Computed values

Within rev-vdW-DF2, NH3 adsorbed on Ru(0001) already carrying 9.8 CO adsorbates per square nanometre (A = 1.02 nm²) is found to have a shortest bond from adsorbate N to surface Ru of 2.21 Å and a N-H bond length within the adsorbate of 1.03 Å.